Simulation summary

Zn2PCl2 (C2/m); GGA-PBEsol; transverse wave speed c_T in a polycrystalline solid: 2.169 km s⁻¹; Debye temperature from elastic constants: 265.4 K
Lu3C (Immm); GGA-PBEsol; transverse wave speed c_T in a polycrystalline solid: 2.137 km s⁻¹; Debye temperature from elastic constants: 251.6 K
TiSiO4 (Cmmm); GGA-PBEsol; transverse wave speed c_T in a polycrystalline solid: 5.934 km s⁻¹; Debye temperature from elastic constants: 939.6 K
LaYNb4Ru6 (I4/mmm); MACE-MPA-0 (machine-learned potential); transverse wave speed c_T in a polycrystalline solid: 2.236 km s⁻¹; Debye temperature from elastic constants: 286.3 K
Nb2TaMo (Pmmm); GGA-PBEsol; transverse wave speed c_T in a polycrystalline solid: 2.065 km s⁻¹; Debye temperature from elastic constants: 271.1 K
VMo2Co9 (P-3m1); SevenNet-l3i5 (machine-learned potential); transverse wave speed c_T in a polycrystalline solid: 3.422 km s⁻¹; Debye temperature from elastic constants: 507.6 K
Mg2CdTe2Se (Cmc21); PET-OMAD-S (machine-learned potential); transverse wave speed c_T in a polycrystalline solid: 1.681 km s⁻¹; Debye temperature from elastic constants: 178.8 K
Ga7P2As5 (R3m); GGA-PBEsol; transverse wave speed c_T in a polycrystalline solid: 3.025 km s⁻¹; Debye temperature from elastic constants: 357.1 K
Cs2KNa3H4F2 (C2); GGA-PBEsol; transverse wave speed c_T in a polycrystalline solid: 1.948 km s⁻¹; Debye temperature from elastic constants: 238.3 K
CaMg3Te4 (Pm-3m); PET-OMAD-S (machine-learned potential); transverse wave speed c_T in a polycrystalline solid: 2.475 km s⁻¹; Debye temperature from elastic constants: 271.2 K
SnGeSi2O8 (Immm); r2SCAN meta-GGA; transverse wave speed c_T in a polycrystalline solid: 5.227 km s⁻¹; Debye temperature from elastic constants: 824.4 K
Zr6Al2GaN3 (C2/m); SevenNet-0 (machine-learned potential); transverse wave speed c_T in a polycrystalline solid: 2.682 km s⁻¹; Debye temperature from elastic constants: 352.1 K
Cd2SnSiAs4 (I-4); r2SCAN meta-GGA; transverse wave speed c_T in a polycrystalline solid: 2.355 km s⁻¹; Debye temperature from elastic constants: 263.7 K
HfRuVSi2 (I-4m2); GGA-PBEsol; transverse wave speed c_T in a polycrystalline solid: 1.799 km s⁻¹; Debye temperature from elastic constants: 246.7 K
Ca3Sn2PbSe6 (C2/m); GGA-PBEsol; transverse wave speed c_T in a polycrystalline solid: 2.329 km s⁻¹; Debye temperature from elastic constants: 259.4 K
La4PdPtSi6 (C2); MACE-MPA-0 (machine-learned potential); transverse wave speed c_T in a polycrystalline solid: 2.738 km s⁻¹; Debye temperature from elastic constants: 324.3 K
Rb4Pd2Se3S (Cm); HSE06 hybrid DFT; transverse wave speed c_T in a polycrystalline solid: 1.750 km s⁻¹; Debye temperature from elastic constants: 189.0 K
InAl3AsSb3 (R3m); HSE06 hybrid DFT; transverse wave speed c_T in a polycrystalline solid: 2.650 km s⁻¹; Debye temperature from elastic constants: 285.6 K
Cd7S4Te2Se (Imm2); Stillinger-Weber (force field); transverse wave speed c_T in a polycrystalline solid: 2.417 km s⁻¹; Debye temperature from elastic constants: 264.5 K
Sr2CaZn2P4 (C2/m); GGA-PBEsol; transverse wave speed c_T in a polycrystalline solid: 3.071 km s⁻¹; Debye temperature from elastic constants: 366.3 K
Fe4SiGe3 (Im-3m); GGA-PBEsol; transverse wave speed c_T in a polycrystalline solid: 2.914 km s⁻¹; Debye temperature from elastic constants: 435.1 K
Mn5Ge (P-3m1); GGA-PBEsol; transverse wave speed c_T in a polycrystalline solid: 2.498 km s⁻¹; Debye temperature from elastic constants: 375.2 K
B4P2AsSb (P-4m2); HSE06 hybrid DFT; transverse wave speed c_T in a polycrystalline solid: 5.438 km s⁻¹; Debye temperature from elastic constants: 746.7 K
KNaLiAsS4 (I-4); PET-MAD-S 1.6 (machine-learned potential); transverse wave speed c_T in a polycrystalline solid: 2.404 km s⁻¹; Debye temperature from elastic constants: 277.2 K